DFT results

formula; space group; system; functional; result
indium tantalum oxide (InTaO); C2/m; -; r²SCAN; magnetic moment 0.00 μB per atom
strontium manganese oxide (Sr5MnO6); Pca2_1; -; HSE; theoretical least direct gap 3.23 eV
GeN; Pnnm; -; r²SCAN; volume 14.7 Å³ per atom
Sr3NiPt5 intermetallic; P-3m1; compare: mixture; GGA-PBEsol; "volume in PBEsol 18.87 Å³ per atom; formation energy in PBEsol -0.730 eV per atom"